Li2SnGeF6 (R3m) | DFT (r2SCAN) | net magnetic moment μ: 0.00 μB per atom
CsRbPb2F6 (Pmc21) | DFT (r2SCAN) | net magnetic moment μ: 0.00 μB per atom
Na<sub>2</sub>TaNbO<sub>6</sub> (R3) | r2SCAN+rVV10 | net magnetic moment μ: 0.00 μB per atom
Cs<sub>2</sub>RbLuF<sub>6</sub> (Fm-3m) | r2SCAN+rVV10 | net magnetic moment μ: 0.00 μB per atom
Sc<sub>2</sub>Pt<sub>3</sub>In (P-3m1) | DFT (r2SCAN) | net magnetic moment μ: 0.00 μB per atom
BaCd<sub>2</sub>Sb<sub>2</sub> (P-3m1) | DFT (r2SCAN) | net magnetic moment μ: 0.00 μB per atom
Hf<sub>5</sub>Si<sub>3</sub>N (P6<sub>3</sub>/mcm) | r2SCAN+rVV10 | net magnetic moment μ: 0.00 μB per atom
Th<sub>3</sub>C<sub>5</sub> (C2) | r2SCAN+rVV10 | net magnetic moment μ: 0.00 μB per atom